Relaxed structures from a DFT study of Mo on Si's site at the Si core of the basal 30° Shockley partial in SiC (P63mc)

They can include metastable forms and reference structures, such as a clean host or a free molecule. Learned potentials proposed many of the starting structures, and made any amorphous part.

The defect in the dipole's cell (C448MoSi447, charge +2), relaxed in r2SCAN:
896
Lattice="19.1785 -20.1684 -0.681 18.2296 20.1684 0.7312 0 0 12.3107" pbc="T T T"
Si 11.868 0.265 0.046
Si 20.806 -2.199 0.13
Si 26.148 -2.134 0.149
C 15.394 -0.33 0.087
C 17.272 -17.956 0.192
Si 20.839 -17.331 0.196
C 20.888 -15.442 0.249
C 20.893 -5.354 0.239
Si 19.098 -4.729 0.228
C 19.047 -2.834 0.157
C 24.404 -2.804 0.17
Si 15.488 -2.219 0.193
C 15.553 -15.434 0.287
Si 19.116 -14.807 0.26
C 19.141 -12.913 0.291
C 24.501 -12.926 0.313
Si 15.586 -12.286 0.326
Si 20.926 -12.29 0.291
C 15.592 -10.404 0.325
C 20.931 -10.398 0.302
Si 17.368 -9.772 0.302
Si 22.711 -9.766 0.322
C 17.361 -7.879 0.284
C 22.704 -7.862 0.315
Si 15.58 -7.26 0.298
Si 20.913 -7.246 0.282
C 15.561 -5.376 0.271
C 26.27 -5.306 0.346
Si 13.78 -4.755 0.311
Si 24.453 -4.703 0.27
C 13.741 -2.863 0.276
Si 10.25 -2.318 0.337
C 13.805 -12.905 0.366
C 10.257 -10.391 0.428
C 26.287 -10.403 0.383
Si 12.036 -9.773 0.377
Si 28.069 -9.777 0.45
C 12.033 -7.893 0.357
Si 10.253 -7.284 0.418
Si 26.276 -7.228 0.387
C 10.249 -5.414 0.422
C 28.065 -7.854 0.475
Si 8.479 -4.784 0.496
Si 29.903 -4.757 0.516
C 8.487 -2.906 0.536
C 29.982 -2.82 0.546
C 31.679 -5.351 0.595
Si 8.668 0.247 0.592
C 3.222 -2.845 0.666
Si 5.002 -2.221 0.65
Si 31.822 -2.176 0.691
C 5.075 -0.327 0.749
C 31.889 -0.296 0.834
Si 3.329 0.313 0.777
Si 35.432 0.326 0.837
Si 30.163 0.342 0.866
C 3.426 2.203 0.874
Si 7.052 2.786 0.938
C 8.848 2.115 0.989
C 30.2 2.226 1.036
Si 33.749 2.852 0.961
C 7.09 4.685 0.996
Si 5.304 5.337 0.964
Si 7.111 7.856 1.04
Si 28.481 2.977 1.146
Si 10.698 5.294 1.121
Si 32.021 5.378 1.072
C 10.69 7.212 1.123
C 28.491 4.823 1.167
Si 26.708 5.424 1.242
C 26.709 7.296 1.233
Si 12.473 7.849 1.205
Si 28.487 7.908 1.174
C 12.465 9.755 1.215
Si 24.927 10.401 1.228
C 24.929 12.28 1.224
Si 12.478 12.908 1.245
C 24.998 2.253 1.318
C 12.498 4.684 1.258
C 23.182 4.753 1.323
Si 16.076 5.349 1.327
Si 21.401 5.375 1.343
C 16.053 7.246 1.283
C 21.384 7.265 1.31
Si 17.829 7.875 1.304
Si 23.153 7.898 1.285
C 17.819 9.765 1.292
C 23.15 9.776 1.266
Si 14.251 10.384 1.261
Si 19.598 10.398 1.292
C 14.255 12.291 1.282
C 19.605 12.292 1.3
Si 17.832 12.913 1.308
Si 23.16 12.909 1.27
C 17.855 14.804 1.34
C 23.175 14.791 1.301
Si 16.09 15.436 1.338
Si 21.414 15.431 1.337
Si 25.049 0.362 1.436
C 14.34 2.19 1.422
C 19.706 2.216 1.428
Si 12.524 2.785 1.354
Si 17.915 2.838 1.427
Si 23.215 2.87 1.373
C 17.865 4.726 1.358
C 16.138 17.334 1.4
Si 17.934 17.965 1.417
C 23.334 -0.299 1.526
Si 19.8 0.322 1.534
C 18.006 19.86 1.496
C 18.057 -0.322 1.574
Si 14.45 0.298 1.6
C 19.933 -17.958 1.721
Si 18.173 -17.325 1.74
C 16.391 -2.846 1.731
C 21.721 -2.824 1.693
Si 18.144 -2.21 1.685
Si 23.48 -2.181 1.683
C 12.662 -0.351 1.694
C 18.216 -15.438 1.794
Si 16.45 -14.801 1.825
Si 21.794 -14.815 1.797
C 21.819 -12.916 1.828
Si 18.253 -12.288 1.835
Si 23.606 -12.296 1.85
C 18.259 -10.402 1.839
Si 20.037 -9.769 1.837
C 14.694 -7.881 1.847
C 20.029 -7.872 1.823
Si 18.244 -7.253 1.815
C 18.223 -5.365 1.779
C 23.576 -5.335 1.816
Si 16.437 -4.739 1.792
Si 21.77 -4.72 1.773
C 27.095 -2.752 1.781
Si 12.827 -2.234 1.807
C 16.471 -12.912 1.855
Si 12.924 -12.272 1.915
C 12.927 -10.398 1.907
C 23.608 -10.397 1.868
Si 14.702 -9.77 1.867
Si 25.39 -9.767 1.912
C 25.384 -7.85 1.918
Si 12.912 -7.265 1.883
Si 23.59 -7.236 1.858
C 12.893 -5.38 1.867
Si 11.113 -4.758 1.944
Si 27.151 -4.701 1.899
Si 9.364 -9.773 1.976
C 9.362 -7.899 1.962
Si 7.59 -7.275 2.022
Si 28.963 -7.242 2.033
C 7.598 -5.401 2.045
C 28.971 -5.293 2.047
C 11.066 -2.832 1.951
Si 5.84 -4.75 2.105
Si 7.666 -2.259 2.117
Mo 29.024 -2.218 2.143
Si 32.595 -4.729 2.161
C 5.877 -2.856 2.164
C 32.647 -2.825 2.235
Si 2.354 -2.208 2.216
C 7.827 -0.367 2.195
Si 34.459 -2.198 2.269
C 2.421 -0.313 2.294
Si 0.674 0.321 2.317
Si 6.028 0.287 2.277
C 34.524 -0.304 2.366
Si 32.778 0.344 2.401
Si 27.601 0.565 2.366
C 6.126 2.175 2.445
Si 4.346 2.82 2.43
C 29.262 -0.308 2.482
C 32.848 2.222 2.497
C 4.395 4.713 2.487
Si 9.781 2.726 2.619
Si 31.102 2.868 2.572
C 9.791 4.646 2.625
C 31.125 4.748 2.616
Si 8.001 5.307 2.559
C 8.008 7.222 2.584
C 27.624 2.369 2.716
Si 29.371 5.423 2.697
C 29.377 7.295 2.705
Si 9.793 7.844 2.652
C 9.787 9.756 2.679
Si 11.57 10.385 2.745
Si 25.841 2.924 2.832
C 25.829 4.789 2.8
Si 13.395 5.327 2.799
Si 24.051 5.4 2.846
C 13.376 7.231 2.76
C 24.044 7.281 2.822
Si 15.155 7.863 2.81
Si 20.493 7.885 2.846
Si 25.817 7.907 2.778
C 15.145 9.759 2.806
C 20.487 9.77 2.83
C 25.816 9.777 2.759
Si 16.928 10.392 2.829
Si 22.263 10.403 2.81
C 11.568 12.304 2.771
C 16.933 12.291 2.842
C 22.269 12.29 2.811
Si 15.159 12.91 2.831
Si 20.498 12.914 2.839
C 11.607 2.136 2.896
C 22.355 2.23 2.931
Si 15.238 2.824 2.95
C 15.191 4.714 2.867
C 20.527 4.736 2.894
Si 18.743 5.361 2.89
C 18.721 7.255 2.85
C 15.182 14.807 2.862
C 20.519 14.801 2.87
Si 18.755 15.435 2.888
C 18.799 17.33 2.946
C 26.04 -0.246 2.989
Si 22.435 0.339 3.048
C 17.037 2.206 2.975
Si 20.571 2.85 2.953
C 15.402 -0.334 3.131
C 20.695 -0.312 3.092
Si 17.146 0.311 3.088
C 19.046 -2.834 3.238
Si 20.804 -2.198 3.212
C 17.272 -17.955 3.27
Si 20.84 -17.332 3.272
C 20.889 -15.442 3.327
Si 19.117 -14.807 3.338
C 15.562 -5.376 3.346
C 20.892 -5.354 3.32
Si 19.098 -4.729 3.307
C 13.741 -2.867 3.332
C 24.43 -2.791 3.261
Si 15.488 -2.222 3.258
Si 26.191 -2.111 3.293
Si 11.791 0.254 3.295
C 15.554 -15.433 3.364
C 13.806 -12.904 3.443
C 19.141 -12.913 3.369
C 24.499 -12.923 3.391
Si 15.586 -12.285 3.402
Si 20.926 -12.29 3.368
C 15.592 -10.404 3.4
C 20.931 -10.398 3.379
Si 17.368 -9.771 3.379
Si 22.711 -9.767 3.4
C 12.033 -7.893 3.434
C 17.361 -7.88 3.36
C 22.703 -7.863 3.393
Si 15.581 -7.26 3.376
Si 20.913 -7.247 3.361
C 26.273 -5.306 3.436
Si 13.781 -4.757 3.384
Si 24.462 -4.698 3.355
C 10.257 -10.389 3.506
C 26.287 -10.403 3.461
Si 12.037 -9.772 3.453
Si 28.069 -9.776 3.528
Si 10.253 -7.286 3.486
Si 26.277 -7.227 3.469
C 10.248 -5.416 3.492
C 28.065 -7.853 3.553
Si 8.477 -4.79 3.585
Si 29.91 -4.743 3.641
C 8.474 -2.917 3.646
Si 10.229 -2.317 3.598
C 31.682 -5.352 3.675
C 3.222 -2.844 3.738
Si 5.003 -2.221 3.72
C 30.005 -2.826 3.763
Si 31.815 -2.174 3.798
C 5.084 -0.327 3.792
Si 3.333 0.313 3.834
Si 8.594 0.262 3.841
C 31.856 -0.286 3.928
Si 35.433 0.327 3.917
C 3.429 2.202 3.948
Si 7.037 2.802 4.023
Si 33.749 2.854 4.042
Si 5.301 5.342 4.043
Si 30.122 0.394 4.055
C 8.813 2.139 4.085
C 30.207 2.253 4.119
C 7.082 4.696 4.075
Si 32.022 5.379 4.149
Si 7.111 7.856 4.117
C 10.218 -0.507 4.16
Si 28.474 2.943 4.243
C 28.486 4.806 4.248
Si 10.7 5.294 4.196
C 10.691 7.212 4.199
C 12.503 4.689 4.329
Si 26.71 5.421 4.322
C 26.709 7.295 4.311
Si 12.474 7.848 4.283
Si 28.487 7.911 4.252
C 12.465 9.754 4.293
C 23.15 9.776 4.343
Si 14.251 10.385 4.339
Si 24.927 10.402 4.305
C 24.93 12.282 4.3
Si 12.479 12.91 4.328
Si 23.16 12.909 4.346
C 24.997 2.263 4.394
Si 12.537 2.795 4.425
Si 23.217 2.871 4.449
C 17.864 4.725 4.437
C 23.182 4.754 4.4
Si 16.075 5.347 4.405
Si 21.401 5.375 4.42
C 16.052 7.245 4.361
C 21.384 7.265 4.387
Si 17.828 7.875 4.382
Si 23.153 7.899 4.362
C 17.819 9.765 4.37
Si 19.598 10.398 4.37
C 14.255 12.291 4.359
C 19.605 12.292 4.378
Si 17.832 12.913 4.387
C 17.856 14.804 4.418
C 23.175 14.792 4.374
Si 16.091 15.436 4.418
Si 21.414 15.431 4.413
Si 25.096 0.379 4.506
C 14.357 2.192 4.494
C 19.703 2.216 4.507
Si 17.912 2.836 4.505
C 16.141 17.333 4.481
Si 17.935 17.965 4.497
C 23.358 -0.288 4.587
Si 19.79 0.321 4.614
C 18.006 19.86 4.575
C 18.039 -0.32 4.655
Si 14.535 0.297 4.662
C 19.936 -17.959 4.798
Si 18.174 -17.326 4.818
C 16.38 -2.843 4.81
C 21.727 -2.821 4.769
Si 18.137 -2.209 4.763
Si 23.488 -2.172 4.765
C 12.847 -0.367 4.75
C 18.217 -15.439 4.872
Si 16.45 -14.801 4.904
Si 21.791 -14.811 4.876
C 16.47 -12.911 4.933
C 21.817 -12.914 4.906
Si 18.252 -12.288 4.913
Si 23.605 -12.296 4.929
C 18.258 -10.401 4.917
C 23.609 -10.397 4.946
Si 14.707 -9.775 4.945
Si 20.036 -9.769 4.915
C 14.705 -7.894 4.924
C 20.027 -7.872 4.901
Si 18.242 -7.253 4.893
Si 23.591 -7.236 4.936
C 12.927 -5.419 4.944
C 18.219 -5.364 4.857
C 23.578 -5.337 4.892
Si 16.432 -4.737 4.87
Si 21.774 -4.719 4.851
C 27.204 -2.729 4.883
Si 12.872 -2.261 4.881
Si 12.925 -12.27 4.992
C 12.929 -10.396 4.985
Si 25.391 -9.766 4.991
C 9.365 -7.891 5.041
C 25.385 -7.85 4.997
Si 12.929 -7.285 4.961
Si 11.153 -4.837 5.018
Si 27.184 -4.668 4.98
C 11.167 -3.008 5.02
Si 9.366 -9.768 5.054
Si 7.589 -7.277 5.102
Si 28.965 -7.239 5.113
C 7.59 -5.405 5.126
C 28.972 -5.323 5.131
Si 5.83 -4.756 5.184
Si 32.597 -4.728 5.244
C 5.844 -2.87 5.243
Si 7.603 -2.251 5.199
C 32.659 -2.828 5.319
Si 2.361 -2.208 5.294
Si 29.017 -2.134 5.264
C 7.615 -0.358 5.295
Si 34.458 -2.198 5.351
C 2.44 -0.313 5.37
C 34.529 -0.304 5.439
Si 0.682 0.32 5.394
Si 5.931 0.303 5.369
C 29.158 -0.257 5.518
Si 32.785 0.343 5.482
C 6.102 2.189 5.525
Si 4.336 2.832 5.51
C 32.851 2.225 5.576
C 4.389 4.721 5.566
Si 8.003 5.308 5.636
Si 9.8 2.739 5.687
Si 31.106 2.879 5.654
C 9.797 4.653 5.702
C 31.128 4.756 5.695
C 8.008 7.222 5.662
Si 9.793 7.844 5.73
C 27.591 2.376 5.784
Si 29.372 5.428 5.768
C 13.374 7.229 5.838
C 29.377 7.298 5.779
C 9.787 9.756 5.756
C 25.817 9.78 5.837
Si 11.571 10.386 5.823
C 11.57 12.3 5.849
C 10.245 -0.515 5.899
Si 25.833 2.936 5.904
C 15.189 4.713 5.948
C 25.821 4.799 5.879
Si 13.393 5.324 5.88
Si 24.048 5.405 5.924
C 18.722 7.255 5.928
C 24.042 7.285 5.899
Si 15.154 7.863 5.888
Si 20.494 7.885 5.924
Si 25.817 7.908 5.855
C 15.144 9.759 5.884
C 20.487 9.771 5.908
Si 16.928 10.392 5.907
Si 22.263 10.403 5.888
C 16.934 12.29 5.92
C 22.27 12.292 5.889
Si 15.159 12.91 5.909
Si 20.499 12.915 5.917
C 15.184 14.806 5.94
C 20.52 14.802 5.948
C 25.948 -0.286 6.045
C 11.638 2.155 5.955
C 22.359 2.231 6.008
Si 15.234 2.823 6.03
Si 20.574 2.849 6.03
C 20.528 4.736 5.971
Si 18.744 5.361 5.967
Si 18.756 15.436 5.967
C 18.802 17.331 6.025
Si 22.447 0.339 6.115
Si 27.581 0.564 6.145
C 17.035 2.207 6.057
C 15.394 -0.33 6.242
C 20.704 -0.311 6.165
Si 11.868 0.265 6.202
Si 17.142 0.312 6.186
C 17.272 -17.955 6.348
C 19.048 -2.834 6.313
C 24.43 -2.801 6.335
Si 15.488 -2.219 6.348
Si 20.808 -2.199 6.287
Si 26.198 -2.136 6.348
Si 20.839 -17.331 6.351
C 15.553 -15.433 6.443
C 20.888 -15.441 6.405
Si 19.116 -14.807 6.416
C 19.141 -12.913 6.446
Si 20.925 -12.29 6.447
C 17.361 -7.879 6.439
Si 20.913 -7.246 6.438
C 15.561 -5.376 6.426
C 20.893 -5.354 6.396
Si 19.099 -4.729 6.383
Si 24.465 -4.7 6.43
C 13.74 -2.863 6.431
C 13.806 -12.902 6.522
C 24.501 -12.927 6.469
Si 15.586 -12.285 6.482
C 15.592 -10.403 6.481
C 20.931 -10.398 6.457
C 26.287 -10.404 6.538
Si 12.037 -9.772 6.532
Si 17.368 -9.771 6.457
Si 22.711 -9.766 6.478
C 12.033 -7.893 6.512
C 22.703 -7.862 6.471
Si 15.58 -7.26 6.454
Si 26.281 -7.219 6.545
C 26.279 -5.3 6.509
Si 13.78 -4.755 6.467
Si 10.25 -2.318 6.492
C 10.257 -10.39 6.584
Si 28.069 -9.775 6.606
C 28.065 -7.856 6.631
Si 10.253 -7.284 6.573
C 10.249 -5.414 6.577
Si 8.479 -4.784 6.651
Si 29.9 -4.707 6.702
C 8.487 -2.906 6.691
Si 8.668 0.247 6.747
C 31.675 -5.349 6.751
C 3.222 -2.845 6.822
C 29.947 -2.804 6.766
Si 5.002 -2.221 6.806
Si 31.766 -2.187 6.854
C 5.075 -0.327 6.904
Si 3.329 0.313 6.933
C 31.88 -0.294 6.993
Si 35.43 0.326 6.995
C 3.426 2.203 7.029
Si 30.15 0.356 7.077
C 8.848 2.115 7.144
Si 7.052 2.786 7.093
Si 33.748 2.852 7.121
Si 5.304 5.337 7.119
C 30.203 2.245 7.185
C 7.09 4.685 7.151
Si 32.021 5.381 7.229
Si 7.111 7.856 7.195
Si 28.48 2.981 7.303
C 28.49 4.829 7.321
Si 10.698 5.294 7.277
C 10.69 7.212 7.278
Si 28.487 7.909 7.33
C 12.498 4.684 7.413
Si 26.708 5.426 7.398
C 16.053 7.246 7.439
C 26.708 7.299 7.388
Si 12.473 7.849 7.361
Si 23.153 7.899 7.441
C 12.465 9.754 7.371
C 17.819 9.765 7.448
C 23.15 9.776 7.422
Si 14.251 10.386 7.417
Si 19.598 10.398 7.448
Si 24.927 10.401 7.384
C 14.254 12.291 7.437
C 24.929 12.28 7.379
Si 12.477 12.917 7.404
Si 23.16 12.909 7.425
C 24.998 2.252 7.472
Si 12.524 2.785 7.509
Si 23.218 2.869 7.528
C 17.865 4.726 7.514
C 23.182 4.753 7.478
Si 16.076 5.349 7.483
Si 21.402 5.375 7.498
C 21.384 7.265 7.465
Si 17.828 7.875 7.46
C 19.605 12.292 7.455
Si 17.832 12.913 7.464
C 17.856 14.804 7.495
C 23.175 14.791 7.456
Si 16.09 15.436 7.496
Si 21.414 15.431 7.493
Si 25.064 0.357 7.592
C 14.34 2.19 7.577
C 19.706 2.216 7.583
Si 17.915 2.838 7.582
C 16.141 17.334 7.561
Si 17.934 17.965 7.575
C 18.058 -0.321 7.73
C 23.34 -0.298 7.681
Si 19.801 0.322 7.69
C 18.005 19.86 7.65
C 21.726 -2.823 7.847
Si 18.144 -2.21 7.84
Si 23.49 -2.182 7.838
C 12.662 -0.351 7.849
Si 14.45 0.298 7.755
C 19.933 -17.958 7.876
Si 18.173 -17.325 7.895
C 18.216 -15.438 7.95
C 18.223 -5.365 7.934
Si 16.437 -4.739 7.947
Si 21.774 -4.72 7.928
C 16.391 -2.846 7.887
Si 16.45 -14.801 7.981
Si 21.794 -14.815 7.953
C 16.471 -12.912 8.011
C 21.819 -12.916 7.983
Si 18.253 -12.289 7.99
Si 23.606 -12.296 8.005
C 18.259 -10.402 7.995
C 23.609 -10.397 8.023
Si 14.702 -9.77 8.023
Si 20.037 -9.769 7.993
C 14.694 -7.881 8.002
C 20.028 -7.873 7.978
Si 12.912 -7.265 8.039
Si 18.244 -7.253 7.971
Si 23.592 -7.235 8.013
C 12.893 -5.38 8.022
C 23.579 -5.336 7.97
C 27.207 -2.722 7.962
Si 12.827 -2.234 7.963
Si 12.924 -12.272 8.071
C 12.928 -10.398 8.063
Si 9.364 -9.773 8.131
Si 25.391 -9.765 8.067
C 9.362 -7.899 8.118
C 25.386 -7.849 8.072
Si 11.113 -4.758 8.099
Si 27.188 -4.661 8.054
C 11.066 -2.832 8.106
Si 7.59 -7.275 8.178
Si 28.966 -7.233 8.187
C 7.598 -5.401 8.201
C 28.974 -5.32 8.203
Si 5.84 -4.75 8.261
Si 32.589 -4.726 8.315
C 5.877 -2.856 8.319
Si 7.667 -2.259 8.273
Si 29.044 -2.157 8.295
C 32.636 -2.825 8.387
Si 2.354 -2.208 8.372
Si 34.442 -2.199 8.424
C 7.827 -0.367 8.351
C 2.421 -0.313 8.449
Si 6.028 0.287 8.432
C 34.524 -0.305 8.521
Si 0.673 0.321 8.472
Si 27.63 0.554 8.507
C 29.271 -0.294 8.608
Si 32.773 0.335 8.557
C 6.126 2.175 8.6
Si 4.346 2.82 8.585
C 4.395 4.713 8.643
C 32.847 2.221 8.653
Si 31.099 2.868 8.725
Si 8.001 5.307 8.714
C 8.008 7.221 8.739
Si 9.781 2.726 8.774
C 9.791 4.646 8.78
C 31.125 4.75 8.773
Si 9.793 7.845 8.807
C 9.787 9.755 8.834
C 27.62 2.368 8.864
Si 29.371 5.424 8.852
C 13.376 7.231 8.915
C 29.377 7.296 8.861
Si 25.817 7.907 8.934
C 25.816 9.777 8.915
Si 11.57 10.387 8.9
C 11.569 12.3 8.926
Si 25.849 2.924 8.981
C 15.191 4.714 9.022
C 20.527 4.736 9.049
C 25.827 4.792 8.955
Si 13.395 5.327 8.954
Si 18.744 5.361 9.045
Si 24.052 5.4 9.001
C 18.721 7.255 9.006
C 24.043 7.282 8.977
Si 15.155 7.864 8.966
Si 20.493 7.885 9.002
C 15.145 9.759 8.962
C 20.487 9.77 8.985
Si 16.928 10.392 8.984
Si 22.263 10.403 8.965
C 16.933 12.291 8.998
C 22.269 12.29 8.967
Si 15.157 12.912 8.986
Si 20.498 12.914 8.995
C 15.181 14.808 9.018
C 20.519 14.801 9.026
Si 18.755 15.435 9.044
C 26.053 -0.247 9.147
C 11.607 2.136 9.051
C 17.037 2.206 9.13
C 22.356 2.23 9.086
Si 15.238 2.824 9.105
Si 20.573 2.85 9.108
C 18.8 17.329 9.102
C 20.699 -0.311 9.248
Si 17.146 0.311 9.243
Si 22.44 0.339 9.2
C 15.402 -0.334 9.286
C 17.272 -17.956 9.425
Si 20.84 -17.332 9.427
C 19.046 -2.834 9.392
C 24.441 -2.789 9.41
Si 15.488 -2.222 9.413
Si 20.804 -2.199 9.364
Si 26.217 -2.117 9.414
C 15.554 -15.434 9.52
C 20.889 -15.442 9.482
Si 19.117 -14.807 9.493
C 19.141 -12.913 9.524
C 24.499 -12.924 9.546
Si 20.926 -12.29 9.524
C 20.931 -10.399 9.534
Si 17.368 -9.772 9.534
C 17.361 -7.88 9.515
C 22.703 -7.864 9.548
Si 15.581 -7.261 9.531
Si 20.913 -7.247 9.515
C 15.561 -5.376 9.501
C 20.892 -5.355 9.473
Si 13.781 -4.757 9.539
Si 19.098 -4.729 9.461
Si 24.47 -4.694 9.505
C 13.741 -2.867 9.488
Si 11.791 0.254 9.45
C 13.806 -12.906 9.6
Si 15.586 -12.286 9.558
C 15.592 -10.404 9.556
C 26.287 -10.404 9.616
Si 12.036 -9.773 9.608
Si 22.711 -9.767 9.555
C 12.033 -7.893 9.589
Si 10.253 -7.286 9.641
Si 26.281 -7.22 9.619
C 10.248 -5.416 9.647
C 26.279 -5.302 9.583
C 10.257 -10.39 9.662
Si 28.069 -9.776 9.681
C 28.065 -7.857 9.706
Si 8.477 -4.79 9.74
C 31.673 -5.35 9.829
Si 29.897 -4.711 9.771
C 8.474 -2.917 9.802
C 29.937 -2.809 9.841
Si 10.229 -2.316 9.753
C 3.223 -2.844 9.893
Si 5.003 -2.221 9.875
Si 31.757 -2.185 9.928
C 5.084 -0.326 9.947
Si 3.333 0.313 9.99
Si 8.594 0.262 9.996
C 31.863 -0.293 10.088
Si 35.433 0.325 10.069
Si 30.113 0.358 10.146
C 3.429 2.202 10.104
C 8.813 2.139 10.241
Si 7.037 2.802 10.178
Si 33.748 2.852 10.194
C 7.082 4.695 10.23
Si 5.301 5.342 10.198
C 10.218 -0.507 10.315
C 30.205 2.237 10.268
Si 32.021 5.376 10.305
Si 7.111 7.856 10.272
Si 28.476 2.934 10.384
C 28.486 4.801 10.403
Si 10.7 5.294 10.351
C 10.691 7.212 10.355
Si 12.474 7.848 10.438
Si 28.487 7.91 10.407
C 12.465 9.753 10.448
C 24.999 2.263 10.546
C 12.503 4.689 10.484
Si 26.711 5.419 10.475
C 16.052 7.245 10.517
C 21.384 7.265 10.543
C 26.71 7.294 10.466
Si 17.828 7.875 10.537
Si 23.153 7.899 10.518
C 17.818 9.765 10.525
C 23.15 9.776 10.499
Si 14.251 10.386 10.494
Si 19.598 10.398 10.526
Si 24.927 10.401 10.461
C 14.254 12.291 10.514
C 19.605 12.292 10.533
C 24.93 12.282 10.456
Si 12.476 12.916 10.479
Si 17.832 12.913 10.541
Si 23.16 12.909 10.501
C 23.176 14.792 10.529
Si 25.106 0.38 10.649
C 14.357 2.192 10.649
Si 12.537 2.795 10.58
Si 23.219 2.871 10.602
C 17.864 4.725 10.592
C 23.182 4.754 10.555
Si 16.075 5.347 10.561
Si 21.402 5.375 10.575
C 17.855 14.804 10.573
Si 16.089 15.435 10.571
Si 21.414 15.431 10.568
C 16.138 17.333 10.633
C 23.365 -0.289 10.744
C 19.703 2.215 10.662
Si 17.912 2.836 10.66
Si 17.933 17.965 10.65
C 18.006 19.859 10.73
C 18.039 -0.32 10.81
Si 14.535 0.297 10.817
Si 19.791 0.321 10.768
C 21.724 -2.821 10.919
Si 18.137 -2.209 10.918
Si 23.483 -2.174 10.902
C 12.847 -0.367 10.906
C 19.936 -17.96 10.953
Si 18.174 -17.326 10.972
C 18.217 -15.439 11.027
Si 21.791 -14.811 11.031
Si 18.242 -7.253 11.048
C 18.22 -5.364 11.012
C 23.577 -5.338 11.042
Si 16.432 -4.737 11.026
Si 21.774 -4.719 11.003
C 16.38 -2.843 10.965
C 27.184 -2.735 11.04
Si 12.872 -2.261 11.036
Si 16.45 -14.802 11.058
C 16.471 -12.912 11.089
C 21.817 -12.914 11.061
Si 12.924 -12.272 11.148
Si 18.253 -12.288 11.068
Si 23.605 -12.297 11.084
C 12.928 -10.397 11.14
C 18.258 -10.402 11.073
C 23.609 -10.397 11.101
Si 14.707 -9.776 11.1
Si 20.036 -9.769 11.07
Si 25.391 -9.767 11.144
C 14.705 -7.894 11.08
C 20.028 -7.872 11.056
C 25.385 -7.85 11.148
Si 12.929 -7.285 11.116
Si 23.591 -7.236 11.088
C 12.927 -5.419 11.1
Si 27.178 -4.67 11.126
Si 9.366 -9.769 11.209
C 9.365 -7.891 11.196
Si 11.153 -4.837 11.173
C 11.167 -3.008 11.176
Si 7.589 -7.277 11.257
Si 28.963 -7.243 11.261
C 7.59 -5.405 11.281
C 28.968 -5.325 11.275
Si 5.831 -4.756 11.339
Si 28.987 -2.14 11.319
Si 32.594 -4.73 11.385
C 5.844 -2.87 11.399
Si 7.604 -2.251 11.354
Si 2.361 -2.208 11.449
C 32.646 -2.831 11.455
Si 34.455 -2.198 11.496
C 7.615 -0.358 11.451
C 2.44 -0.313 11.525
Si 0.682 0.32 11.549
Si 5.931 0.303 11.524
C 34.533 -0.306 11.596
Si 32.79 0.339 11.616
C 29.161 -0.273 11.662
C 6.102 2.189 11.68
C 32.851 2.221 11.73
Si 4.336 2.832 11.665
C 4.389 4.721 11.721
Si 9.8 2.739 11.842
Si 31.104 2.864 11.794
Si 8.003 5.308 11.791
C 8.008 7.222 11.817
C 27.593 2.37 11.938
C 9.797 4.653 11.857
C 31.125 4.746 11.852
Si 29.372 5.424 11.921
C 29.377 7.295 11.935
Si 9.793 7.844 11.885
C 9.787 9.755 11.911
C 25.823 4.797 12.035
Si 13.393 5.324 12.035
C 13.374 7.229 11.994
Si 15.154 7.863 12.044
Si 25.817 7.907 12.01
C 15.144 9.759 12.039
C 25.817 9.779 11.992
Si 11.57 10.385 11.977
Si 22.263 10.403 12.043
C 11.569 12.299 12.004
C 22.27 12.292 12.044
C 10.244 -0.515 12.054
C 11.638 2.154 12.111
Si 25.833 2.935 12.057
C 15.189 4.713 12.103
C 20.528 4.736 12.126
Si 18.744 5.361 12.122
Si 24.049 5.404 12.079
C 18.722 7.255 12.083
C 24.043 7.284 12.055
Si 20.494 7.885 12.079
C 20.487 9.771 12.063
Si 16.928 10.392 12.062
C 16.933 12.29 12.075
Si 15.158 12.91 12.062
Si 20.499 12.915 12.072
C 15.182 14.806 12.095
C 20.52 14.802 12.103
Si 18.756 15.436 12.121
C 25.955 -0.28 12.215
C 17.035 2.206 12.212
C 22.36 2.23 12.163
Si 15.234 2.823 12.186
Si 20.574 2.849 12.185
C 18.802 17.331 12.179
C 20.704 -0.311 12.319
Si 17.142 0.312 12.341
Si 22.446 0.339 12.267
Si 27.597 0.564 12.287
